At the DFT (r2SCAN) level, tetragonal Ti-Au-Ga compound TiAuGa2 [#123] shows a principal component of the electric field gradient at the titanium site of 0.32 ×10²¹ V/m², a Ti-site field-gradient asymmetry parameter of 0.00, a magnitude of the Ti quadrupole coupling constant of 1.89 MHz, a highest Ti NQR frequency of 0.405 MHz, a principal component of the electric field gradient at the gallium site of 7.54 ×10²¹ V/m² and a Ga-site field-gradient asymmetry parameter of 0.16.